We ran a mean-field microkinetic model on RPBE//rev-vdW-DF2 (worse than guessing on published processes) on thermal ALD of Rh on Rh(211) from RhCp(CO)2, then NH3 (doses: 10 Pa for 2 s then 100 Pa for 10 s, with 5 s purges) (remark: this model missed its lab check; every site acts as a step edge in the model; the precursor already loosens a ligand as it lands; the model has no sink for the precursor's carbon, so any that stays limits growth; self-limited growth) and found that its net per-cycle Rh growth at 400 °C is 2.6 atoms/nm².